Simulation summary

GeSi6C in Amm2, +1.5% strain along the [001] axis, no transverse cell relaxation / r2SCAN / calculated band-gap energy: 0.0 eV
NbMoCr2N2 in P4mm, (001) in-plane biaxial strain of -1% / r2SCAN / lattice parameter a: 2.953 angstrom / lattice parameter c: 7.346 angstrom / D_calc: 8.320 g/cm³ / average distance from each atom to its closest neighbor: 2.060 angstrom / shortest N nearest-neighbour distance: 1.988 angstrom / d_max from N to its first coordination shell: 2.329 angstrom
Ti4CrN4 in I4/m, (001) in-plane biaxial strain of +1.2% / r2SCAN / strain component in the direction normal to (001): -0.678 %
ZrTi2Se6 in C2/m, (001) in-plane biaxial strain of +2% / LDA / calculated band-gap energy: 0.0 eV
Na3CrH6 in C2/m / B3LYP / absorption edge at α = 10 μm⁻¹: 6.021 eV / reflectance at 589 nm: 7.120 % / refractive index at a wavelength of 589 nm: 1.728 / optical extinction coefficient at a wavelength of 589 nm: 0.000 / refractive index at a wavelength of 193 nm: 2.502 / optical extinction coefficient at a wavelength of 193 nm: 0.870
FeCo2Pt5Ni2 in P2/m / PBEsol / magnetic moment: 1.0 Bohr magnetons per atom
BaLuCuAlO5 in P4mm / MACE-MPA-0 (machine-learned potential) / c44: 44.65 GPa / Hill-averaged Poisson ratio: 0.258 / polycrystalline longitudinal sound velocity: 5.215 km s⁻¹ / speed of sound (shear waves, polycrystal): 2.980 km s⁻¹ / Debye temperature from elastic constants: 421.7 K
Mg2ScAl in I4/mmm / PET-OMat-S (machine-learned potential) (remark: without LO-TO splitting) / highest-frequency Γ mode without LO–TO splitting: 281 cm^-1
Ge6SnTe8 in R-3 / MS2 (remark: doubtful: it includes the strain energy of another functional's geometry) / formation enthalpy: 0.0 eV/atom
Y3CuO6 in P-1 / MACE-MPA-0 (machine-learned potential) / bulk modulus B: 143 GPa
FeNb2S6 in Cm, Cm ordering, 56% unlike pairs / PBEsol / N(E) within ~0.4 eV of E_F: 0.258 states/eV per atom / near-E_F spin polarization: -5.51 % / largest on-site spin moment: 0.785 μ_B
Co6PdNi in Pmm2 / r2SCAN / D_calc: 9.537 g/cm³ / average distance from each atom to its closest neighbor: 2.458 angstrom / lattice parameter a: 2.543 angstrom / b lattice parameter: 8.179 angstrom / lattice parameter c: 4.342 angstrom / average of the 12 shortest interatomic distances from the Pd site: 2.557 angstrom